Formula; Space group; System; Method; Remark; Result
Y8Sb3Te4S; R-3m; Si substituting for Sb, 1 in 6; hybrid DFT (HSE06); -; substitution energy E_sub 0.36 eV
CsIrS2; P6_3/mmc; antimony replacing sulfur (SbS), 1 out of 16; DFT (r2SCAN); doubtful: the moment doesn't fit the electron count, so bands are partly filled on this k-mesh; "total spin moment per cell 0.778 μB; max. atomic spin moment ms 0.109 μB"
dipalladium silicide; P4/nmm; germanium replacing silicon (GeSi), 1 out of 8; SOGGA; -; DOS within ~0.4 eV of EF 0.180 states/eV per atom
Y5NiSe4; I4/m; -; OFR2; -; DOS within ~0.4 eV of EF 0.640 states/eV per atom
KNaCu2Te2 (11-20); P-3m1; thickness t = 6.6 Å; hybrid DFT (HSE06); -; γ_surf 0.37 J/m²
TaSnPtS6; P1; niobium replacing tantalum (NbTa), 1 out of 4; r2SCAN+rVV10; doubtful: the cells may differ in a second way, such as a distortion that only some of them made, so their differences needn't come from the stated change; substitution energy E_sub -0.56 eV
B5As3Sb2; C2; -; PET-MAD-S 1.6 (machine-learned potential); -; compression modulus 120 GPa
Ru2O5; C2/c; fluorine replacing oxygen (FO) (site 2 of 3), 1 out of 20; DFT-PBEsol; -; DOS within ~0.4 eV of EF 0.633 states/eV per atom
In2GeTe; I-42d; -; PBE0; -; "calculated widest band gap in the vicinity of the Fermi level 0.991 eV; calculated E_LUMO − E_HOMO 0.991 eV"
ordered PbS0.25Te0.75 (100); C2/m; thickness t = 21.8 Å; WC; -; calculated electronic band gap 0.71 eV
HfVGe; P4/nmm; (100) surface, 7.3 Å film; DFT-PBEsol; -; γ_surf 2.63 J/m²
AuAg; P-3m1; neutral silver vacancy (VAg), gold-rich, 36 atoms/cell; vdW-DF-C09; doubtful: it includes the strain energy of another functional's geometry; energy of formation 1.27 eV